First-principles data

Within harmonic transition-state theory on optB88-vdW//rev-vdW-DF2, the reaction NiCl* + H* → Ni* + HCl* on Ni-terminated δ-Ni2Si(100) (axes b < a < c) (remark: the same calculation in rev-vdW-DF2 missed its lab check on barriers; the saddle is mainly another motion than the bond's breaking) is found to have a log10 k_fwd (s⁻¹ per site, unit coverages) at 200 °C of 1.0, a log10 k_fwd (s⁻¹ per site, unit coverages) at 300 °C of 3.3, a log10 k_fwd (s⁻¹ per site, unit coverages) at 400 °C of 4.9 and a log10 of the reverse rate constant in s⁻¹ at 300 °C, per site at unit coverages of 11.9.

gaseous SiF3(SH) (name: trifluoro(sulfanyl)silane) was studied in ωB97M-V//ωB97X-D3(BJ), where its S 3p AO contribution to the ionized MO (vertical ionization) equals 92 % and its root-mean-square orbital radius r_rms of the electron removed by vertical ionization equals 1.3 Å.

A Ga atom (neighbours O at 1.87, 1.88, 1.90 and 1.95 Å; nearest metal In at 3.01 Å; 2.47 Å from the defect) at interstitial H (charge +1; as a hydroxyl; nearest metals Ga at 2.5 Å, In at 2.6 Å, In at 2.8 Å, Zn at 2.8 Å and Ga at 2.8 Å) in amorphous InGaZnO4 was studied in LAK on r2SCAN geometries (remark: such values missed their lab check; a learned potential made the glass), where its ⁷¹Ga QCC (C_Q) equals -24.3 MHz and its asymmetry parameter η of the electric field gradient tensor equals 0.60.

Within ωB97M-V//ωB97X-D3(BJ), the gas-phase fragmentation reaction [Co(SiH3)(CO)]⁺ → [SiH3]⁺ + Co(CO) (remark: not checked against measurements; spin-contaminated) is found to have a D(0 K) of 3.26 eV.

Within HSE06 hybrid DFT, an O vacancy near the interface of amorphous ZrO2 on amorphous Al2O3 (4.2 Å into the amorphous ZrO2 from interface 1, at a site bonded to 3 Zr) (remark: one site in one model; the glass itself may hold the carrier; a nearby site is lower; a lower state of another sort isn't counted; a lower structure may be missing; this method missed its lab check) is found to have a defect level (+2/+1) above EV of a-ZrO2 of 4.22 eV, a conduction band minimum of amorphous ZrO2 minus the (+2/+1) charge transition level of 0.85 eV, a defect level (+2/+1) above EV of a-Al2O3 of 4.25 eV and a conduction band minimum of amorphous Al2O3 minus the (+2/+1) charge transition level of 1.19 eV.

Within transition-state theory on rev-vdW-DF2//r2SCAN+rVV10, the reaction N-H* + MoCl5 → N-MoCl4* + HCl at a full inhibitor layer of pinacolborane (bound by HBpin + H* → BC6H12O2* + H2; 1.7 per nm²) on amorphous Si3N4 with 4.3 NH2 and 4.3 NH per nm² (1.16 nm² cell, gas at 10 Pa) (remark: not checked against measurements; its edge-sharing tetrahedra may be unusually reactive; one patch of a glass that a learned potential made; the slab has a lower form; with estimated vibrations) is found to have an activation energy for reaction out of the adsorbed state from the Arrhenius equation at 400 °C of 0.88 eV, a log10(k/s⁻¹) from the adsorbed state at 400 °C of 5.0 and a log10 of the reaction probability per surface collision at 400 °C of -6.9.

Within RPBE + Boltzmann transport, Be1 Pd2 [I4/mmm] (remark: the same calculation in r2SCAN missed its lab check) is found to have a phonon-limited electrical resistivity along a at 673 K of 8.02 uOhm cm, a c-axis phonon-limited resistivity at 673 K of 13.1 uOhm cm and a phonon-limited electrical resistivity at 673 K, averaged over directions of 9.22 uOhm cm.

Within CCSD(T)//ωB97X-D3(BJ), the gas-phase dissociative ionization e⁻ + InH2(NEtMe) → InH(NEtMe) + H⁺ + 2 e⁻ (remark: not checked against measurements) is found to have a thermochemical threshold Eth(0 K) of 16.65 eV.

the gas-phase reaction Ga(iPr-amd) → Ga + iPr-amd (iPr-amd: N,N'-diisopropylacetamidinato) was studied in a collision-limit estimate on ωB97M(2)//PBE0-D3(BJ) (remark: not checked against measurements), where its upper-limit estimate of log10(k∞ / s⁻¹) at T = 200 °C equals -23.7, its upper-limit estimate of log10(k∞ / s⁻¹) at T = 300 °C equals -16.6 and its upper-limit estimate of log10(k∞ / s⁻¹) at T = 400 °C equals -11.6.

gaseous GeH2(NH2) (name: amidodihydridogermanium) was studied in binary-encounter-Bethe (BEB) theory on Hartree-Fock orbitals with an ωB97M-V threshold (remark: not checked against measurements), where its total electron ionization (EI) cross-section maximum equals 6.99 Å² and its electron energy at the peak of the ionisation cross section equals 64 eV.

Within r2SCAN molecular dynamics, one impact of a neutral 30 eV Ar atom on (0001) face of graphite (incident along the normal, on a line that passes 0.08 Å from C at the top and 1.36 Å from C at the top, slab at 0 K) (remark: not checked against measurements; one trajectory, not a mean) is found to have a kinetic energy retained by the reflected argon of 7.39 eV, an E_out/Ein for reflected Ar of 24.6 %, a θf (scattered Ar, from normal) of 1 degrees and a scattering angle of reflected Ar relative to the incident direction of 179 degrees.

Within rev-vdW-DF2, the Al(CH3)2F adsorbate on the Al/Rh-terminated RhAl(110) facet is found to have a ΔZPE of adsorption of 0.03 eV, a Bader charge on the adsorbate (net) of 0.10 e, a Δφ on adsorption at 1.01 nm² per adsorbate of -0.22 eV and a highest harmonic wavenumber of the adsorbate of 3014 cm⁻¹.

Within DD-PBE0, oxygen vacancy in amorphous In–Ga–O (In:Ga = 1:2) (simulation cell of 180 atoms, sample ID 3, Fermi level at the conduction band bottom, energies vs. ½O2) (remark: a learned potential made the glass; not checked against measurements; the highest saddle's energy is only estimated) is found to have an E_f + Em (lowest formation energy, long-range migration barrier), q = +2 of 4.58 eV.

Within r2SCAN meta-GGA, antipolar orthorhombic (Pbca) Hf0.5Zr0.5O2 with Er on 18.8% of the cation sites and compensating vacancies on 4.69% of the O sites (stress-free, one quasi-random Hf13Zr13Er6O61 cell) (remark: not checked against measurements; the antipolar phase is strongly distorted; a more distorted form of the stress-free antipolar phase is lower; 4f levels left out) is found to have a computed band gap (counting any defect levels) of 4.26 eV.

Within optB88-vdW//r2SCAN+rVV10, the reaction Hf(OtBu)4 → Hf(OtBu)3* + OtBu* (Hf(OtBu)4 = tetrakis(tert-butoxo)hafnium) at a full inhibitor layer of acetylacetone (enol) (bound by Hacac → C5H7O2* + ½ H2; 2.7 per nm²) on bare Cu(111) (1.48 nm² cell) (remark: not checked against measurements; the inhibitors move aside, over an unknown barrier) is found to have a reaction energy from the separated reactants to the adsorbed products of -0.45 eV.

a single Cu adatom on I-covered Co(0001) (θ_I = 0.25 ML) was studied in r2SCAN+rVV10 (remark: not checked against measurements; the added element's arrangement is assumed), where its minimum activation energy for surface diffusion by hopping equals 0.466 eV.

gaseous MoOFCl (name: chlorofluorooxomolybdenum) was studied in ωB97X-D3(BJ), where its zero-point vibrational energy equals 0.166 eV.

The reaction MoCl5 → MoCl4* + Cl* at a full inhibitor layer of ethanol (bound by EtOH + OH* → C2H5O* + H2O; 4.1 per nm²), less one molecule per cell, on amorphous TiO2 with 4.1 OH per nm² (1.46 nm² cell, gas at 10 Pa) was studied in transition-state theory on rev-vdW-DF2//r2SCAN+rVV10 (remark: not checked against measurements; from a constrained structure, not a true saddle; one patch of a glass that a learned potential made; the constraint may raise the top; with estimated vibrations), where its log10(k/s⁻¹) from the adsorbed state at 400 °C equals 11.0.

Within BEEF-vdW on rev-vdW-DF2 geometries, an ordered monolayer of the carboxylic acid C3H6O2 (R-COOH → RCOO* + H*, R = ethyl, H* on a surface anion) on bare monoclinic ZrO2(-111) (2.25 molecules per nm², 1 per cell) (remark: not checked against measurements) is found to have a monolayer formation energy per molecule from the uncoated substrate and the vapor (negative values favorable) of -2.05 eV.

an isolated pair of neutral Ti and Ir atoms (lowest electronic state found, relative to the separate atoms) was studied in scalar-relativistic Hartree-Fock (remark: not checked against measurements), where its interatomic potential at 0.7 Å equals 685.5 eV, its interatomic potential at 0.8 Å equals 391.8 eV and its interatomic potential at 0.9 Å equals 230.0 eV.

A Zr atom (in C7H12NOZr; bonded to O, N and 5 C, and to O of the surface) of the adsorbed product of the step O-Zr(C5H5)(NMe2)2* + H2O → O-Zr(C5H5)(NMe2)(OH)* + HNMe2 (earlier: ZrCp(NMe2)3 binds at O-H and loses NMe2 as HNMe2) on (101) surface of α-cristobalite SiO2 with a single-silanol density of 4.9 nm⁻² (adsorbate coverage of 0.61 per nm²) was studied in HSE06 ΔSCF on r2SCAN+rVV10 geometries (remark: not checked against measurements; the product may have lower forms; less sure for a transition metal in a compound), where its core-level Zr 3d5/2 binding-energy shift (relative to Zr bonded to 3 N and 5 C in gaseous ZrCp(NMe2)3) equals 1.41 eV.

Interstitial O in alpha-Al2O3 [R-3c] (in its lowest form at each charge) was studied in HSE06 hybrid DFT (remark: not checked against measurements), where its ΔEf (q = 0) at a hydrostatic volume change ΔV/V0 = -1.5% equals 187 meV, its ΔEf (q = 0) at a hydrostatic volume change ΔV/V0 = +1.5% equals -182 meV, its strain-induced shift in formation energy under +2% in-plane biaxial strain on (001), charge state q = 0 equals -457 meV, its change in defect formation energy at -1% strain under uniaxial stress along [100] for charge state 0, most favorable orientation equals 38 meV and its change in defect formation energy at +1% strain under uniaxial stress along [100] for charge state 0, most favorable orientation equals -102 meV.

the gas-phase ion-pair formation e⁻ + SiH2(NEt2) → SiH2⁻ + NEt2⁺ (rearranged) + e⁻ was studied in r2SCAN-D4//ωB97X-D3(BJ) (remark: not checked against measurements), where its thermochemical threshold Eth(0 K) equals 6.92 eV.

Within r2SCAN-D4//ωB97X-D3(BJ), the WCl⁺ + O + 2e⁻ channel in electron ionization of gaseous WOCl (remark: not checked against measurements) is found to have a thermochemical threshold Eth(0 K) of 15.64 eV.

Within r2SCAN on r2SCAN+rVV10 geometries, an N atom (bonded to 3 C) of intact adsorbed NEt3 on Ru(0001)-(2×2) with 0.25 ML of O in hcp sites (adsorbate coverage of 0.99 per nm²) is found to have a Bader effective charge of nitrogen in the ground state of -1.18 e, a final-state Bader charge of N, including the core-hole charge of -1.17 e and an extra electrons in the adsorbate's Bader volumes with the core hole relative to the ground state (overestimate of charge transfer) of 0.44.

Within r2SCAN meta-GGA, an O atom (bonded to 1 In, 1 Ga and 1 Zn; 2.88 Å from the defect) at interstitial H (charge -1; as H on metal; nearest metals In at 1.8 Å, Zn at 1.9 Å, Zn at 1.9 Å, Zn at 2.3 Å and Ga at 3.2 Å) in amorphous mixed oxide of indium, gallium and zinc in the atomic proportions 2:1:1 (remark: not checked against measurements; a learned potential made the glass; usually not the lowest form at this charge; without the cell's charged background, about 0.2 eV higher per unit of positive charge; with the core hole its sign may differ) is found to have an O 1s XPS binding energy shift (initial-state approximation) referenced to the mean of all O sites in the defect-free film of -0.09 eV and a ΔEB(O 1s, initial state) with respect to the same site in the defect-free cell of 0.07 eV.

the gas-phase dissociation Ru(allyl)Cl(CO) → RuCl(CO) + allyl was studied in PBE0-D3(BJ)//ωB97X-D3(BJ) (remark: not checked against measurements; a ground state's spin is unsure), where its bond dissociation energy D_0 equals 3.19 eV.

Within PBE0-D3(BJ)/SMD//B3LYP-D4 with no outer waters and a literature proton hydration energy, the aqueous equilibrium [MnF3(H2O)3]⁻ ⇌ [MnF3(OH)]²⁻ + 2 H2O + H⁺ (remark: the same calculation in ωB97M-V/SMD missed its lab check; the method's mean absolute error on like measurements is 4.1 log units) is found to have a negative base-10 logarithm of the acid dissociation constant at 25 °C of 11.8.

Within r2SCAN with HSE06 band edges, Mn substituting for Cu in cuprite (copper(I) oxide) (remark: spin-orbit coupling matters here, and is left out; less sure for a partly filled d or f shell; this method missed its lab check) is found to have a donor level (0/+1) above Ev of 1.41 eV and a donor level (0/+1) below Ec of 0.62 eV.

Within r2SCAN-D4//PBE0-D3(BJ), the gas-phase reaction W2O4Cl4 → 2 WO2Cl2 (remark: not checked against measurements) is found to have an enthalpy of dissociation at 298 K of 69.0 kJ/mol.

substitutional Ru at a top-layer Si site of the Si-terminated CoSi2(111) surface (Ru moves off-site on relaxation) was studied in RPBE on rescaled rev-vdW-DF2 geometries (remark: the same calculation in rev-vdW-DF2 missed its lab check on pure metals; the thin clean slab is slightly more stable with its upper planes slid), where its substitution energy of Ru for Si relative to bulk Ru and bulk Si equals 0.02 eV and its energy change on moving the impurity to this site from an equivalent site 6.1 Å below the surface equals -0.29 eV.

C_i migration in boron nitride [F-43m] (path: the lowest for long-range travel, charge +2) was studied in HSE06 hybrid DFT (remark: not checked against measurements), where its migration barrier equals 1.61 eV, its migration volume ΔVm = ∂Em/∂P equals 0.4 Å³, its rate of change of the diffusion barrier with equibiaxial tensile strain in the (001) plane, lowest value over orientations equals -76 meV/%, its highest slope of migration energy vs. tensile biaxial strain in the (001) plane among hop orientations equals 102 meV/%, its lower limit over orientations of the slope of hopping barrier versus tensile strain, uniaxial loading along [110] equals -138 meV/% and its maximum strain derivative of the migration barrier over orientations, uniaxial stress along [110] (tensile strain positive) equals 62 meV/%.